First-principles data

| Crystal | Symmetry | Case | Theory | Result |
|---|---|---|---|---|
| AlB3N4 | P-4m2 | +3% uniaxial strain along [110] | GFN1-xTB (tight binding) | elastic strain energy 8.318 meV/atom; σ_uniaxial (tensile > 0) 12.51 GPa |
| CaPt3B2 | P6/mmm | - | PBEsol | electronic density of states near the Fermi level (within about 0.2 eV) 0.285 states/eV per atom; G_VRH 102.4 GPa; VRH Young's modulus 264.0 GPa; single-crystal elastic constant C11 355.9 GPa; single-crystal elastic constant C12 129.8 GPa; single-crystal elastic constant C13 141.0 GPa |